Simulation summary

compound; case; method; remark; result
pair of neutral B and Cs atoms in vacuum; head-on approach along the lowest potential curve found, at the stated c.m. energy; scalar-relativistic MP2; "not checked against measurements; the basis may hold a barely bound electron too tightly"; apsis of the collision at 1000 eV 0.416 angstrom
pair of neutral Be and Kr atoms in vacuum; head-on approach along the lowest potential curve found, at the stated c.m. energy; scalar-relativistic MP2; not checked against measurements; "apsis of the collision at 1 eV 2.248 angstrom; apsis of the collision at 3 eV 1.751 angstrom; apsis of the collision at 10 eV 1.371 angstrom; apsis of the collision at 30 eV 1.083 angstrom; apsis of the collision at 100 eV 0.772 angstrom; apsis of the collision at 300 eV 0.532 angstrom"
an isolated pair of neutral Ge and Sb atoms; lowest electronic state found, head-on collision, by centre-of-mass energy; scalar-relativistic LDA; not checked against measurements; "apsis of the collision at 1 eV 1.804 angstrom; apsis of the collision at 3 eV 1.736 angstrom; apsis of the collision at 10 eV 1.589 angstrom; apsis of the collision at 30 eV 1.382 angstrom; apsis of the collision at 100 eV 1.120 angstrom; apsis of the collision at 300 eV 0.892 angstrom"
pair of neutral Rb and Sb atoms in vacuum; head-on approach along the lowest potential curve found, at the stated c.m. energy; scalar-relativistic MP2; not checked against measurements; "apsis of the collision at 1 eV 2.515 angstrom; apsis of the collision at 3 eV 2.230 angstrom; apsis of the collision at 10 eV 1.865 angstrom; apsis of the collision at 30 eV 1.555 angstrom; apsis of the collision at 100 eV 1.223 angstrom; apsis of the collision at 300 eV 0.943 angstrom"
pair of neutral Si and Te atoms in vacuum; head-on approach along the lowest potential curve found, at the stated c.m. energy; scalar-relativistic r2SCAN; not checked against measurements; "apsis of the collision at 1000 eV 0.558 angstrom; apsis of the collision at 3000 eV 0.3751 angstrom"
pair of neutral Al and Pt atoms in vacuum; head-on approach along the lowest potential curve found, at the stated c.m. energy; scalar-relativistic ωB97M-V; not checked against measurements; "apsis of the collision at 300 eV 0.797 angstrom; apsis of the collision at 1000 eV 0.564 angstrom; apsis of the collision at 3000 eV 0.3928 angstrom"
pair of neutral Al and La atoms in vacuum; head-on approach along the lowest potential curve found, at the stated c.m. energy; scalar-relativistic LDA; not checked against measurements; "apsis of the collision at 1 eV 1.977 angstrom; apsis of the collision at 3 eV 1.861 angstrom; apsis of the collision at 10 eV 1.647 angstrom; apsis of the collision at 30 eV 1.399 angstrom; apsis of the collision at 100 eV 1.080 angstrom; apsis of the collision at 300 eV 0.790 angstrom"
pair of neutral Ga and I atoms in vacuum; head-on approach along the lowest potential curve found, at the stated c.m. energy; scalar-relativistic r2SCAN; not checked against measurements; "apsis of the collision at 1000 eV 0.652 angstrom; apsis of the collision at 3000 eV 0.464 angstrom"
pair of neutral Cu and La atoms in vacuum; head-on approach along the lowest potential curve found, at the stated c.m. energy; scalar-relativistic CCSD(T); "not checked against measurements; less sure, as one determinant describes the pair poorly"; "apsis of the collision at 1 eV 1.946 angstrom; apsis of the collision at 3 eV 1.804 angstrom; apsis of the collision at 10 eV 1.586 angstrom; apsis of the collision at 30 eV 1.355 angstrom"
an isolated pair of neutral Nb and Ag atoms; lowest electronic state found, head-on collision, by centre-of-mass energy; scalar-relativistic MP2; not checked against measurements; "apsis of the collision at 1 eV 2.024 angstrom; apsis of the collision at 3 eV 1.888 angstrom; apsis of the collision at 10 eV 1.664 angstrom; apsis of the collision at 30 eV 1.424 angstrom; apsis of the collision at 100 eV 1.153 angstrom; apsis of the collision at 300 eV 0.920 angstrom"
pair of neutral He and Sr atoms in vacuum; head-on approach along the lowest potential curve found, at the stated c.m. energy; scalar-relativistic CCSD(T); not checked against measurements; "apsis of the collision at 1 eV 2.001 angstrom; apsis of the collision at 3 eV 1.623 angstrom; apsis of the collision at 10 eV 1.272 angstrom; apsis of the collision at 30 eV 0.951 angstrom; apsis of the collision at 100 eV 0.647 angstrom; apsis of the collision at 300 eV 0.4363 angstrom"
an isolated pair of neutral Ne and Al atoms; lowest electronic state found, head-on collision, by centre-of-mass energy; scalar-relativistic LDA; not checked against measurements; "apsis of the collision at 1 eV 1.795 angstrom; apsis of the collision at 3 eV 1.499 angstrom; apsis of the collision at 10 eV 1.221 angstrom; apsis of the collision at 30 eV 1.000 angstrom; apsis of the collision at 100 eV 0.773 angstrom; apsis of the collision at 300 eV 0.532 angstrom"
pair of neutral Li and Rh atoms in vacuum; head-on approach along the lowest potential curve found, at the stated c.m. energy; scalar-relativistic r2SCAN; not checked against measurements; "apsis of the collision at 1000 eV 0.3211 angstrom; apsis of the collision at 3000 eV 0.1881 angstrom"
pair of neutral Fe and Mo atoms in vacuum; head-on approach along the lowest potential curve found, at the stated c.m. energy; scalar-relativistic MP2; not checked against measurements; "apsis of the collision at 300 eV 0.794 angstrom; apsis of the collision at 1000 eV 0.596 angstrom; apsis of the collision at 3000 eV 0.416 angstrom"
pair of neutral Ne and Cs atoms in vacuum; head-on approach along the lowest potential curve found, at the stated c.m. energy; scalar-relativistic Hartree-Fock; "not checked against measurements; the basis may hold a barely bound electron too tightly"; apsis of the collision at 3000 eV 0.3396 angstrom
an isolated pair of neutral Al atoms; lowest electronic state found, head-on collision, by centre-of-mass energy; scalar-relativistic MP2; not checked against measurements; "apsis of the collision at 1000 eV 0.3669 angstrom; apsis of the collision at 3000 eV 0.2257 angstrom"